DFT results

Formula & Symmetry & Case & Theory & Specific surface energy [J/m²] \\
\hline
Zr6MnSe2 & P-62m & (10-10) face, outermost layer Zr, subsurface Se, Zr and Zr2Mn & DFT-r2SCAN & 1.09 \\
CaMnSb2 & P4/nmm & (100) surface, ending in CaMnSb2 over CaMnSb2 & r2SCAN+rVV10 & 0.89 \\
Y5ScMg4 & P4/mmm & (101) face, outermost layer YMg, subsurface YMg and YSc & DFT-r2SCAN & 1.04 \\
Zr3Te4 & C2/m & (20-1) face, outermost layer Te, subsurface Te and Zr & r2SCAN+rVV10 & 0.41 \\
B1 caesium hydride & - & (110) face, outermost layer half a plane of CsH, subsurface CsH & r2SCAN+rVV10 & 0.25 \\
SrNi2As2 & I4/mmm & (001) surface, ending in half a plane of Sr over As & DFT-r2SCAN & 0.86 \\
BiZrO4 & P-1 & (01-1) face, outermost layer O, subsurface O and O & DFT-r2SCAN & 0.71 \\
Ti6In2N & I4/mmm & (101) face, outermost layer Ti, subsurface Ti2In & DFT-r2SCAN & 1.64 \\
TaNb4 & I4/m & (100) surface, ending in Nb over Nb and Ta & DFT-r2SCAN & 2.49 \\
BaAg2As2 & I4/mmm & (101) surface, ending in half a plane of Ba over Ag & DFT-r2SCAN & 0.66 \\
LaIrGe2 & Cmcm & (001) surface, ending in LaIrGe2 over LaIrGe2 & DFT-r2SCAN & 1.14 \\
La3Bi5O12 & I-43m & (100) face, outermost layer half a plane of La2Bi4, subsurface Bi & DFT-r2SCAN & 0.77 \\
Sr4Cu3Mn2O4S4 & Ibam & (001) face, outermost layer half a plane of Cu, subsurface 2 S & DFT-r2SCAN & 0.69 \\
ordered Ba0.75Ca0.25O & Amm2 & (010) face, outermost layer half a plane of Ba, subsurface O & DFT-r2SCAN & 0.51 \\
Ba2CaB6O12 & R-3c & (0001) face, outermost layer Ba, subsurface B3O6 & DFT-r2SCAN & 0.49 \\
Ca10Pt7Si3 & P63/mcm & (10-11) surface, ending in half a plane of Pt over Si, Ca, CaPt, Ca, Ca, Ca, Pt, PtSi, Pt, Ca, Ca, Ca, CaPt, Ca, Si, 2 Pt and Si & DFT-r2SCAN & 1.03 \\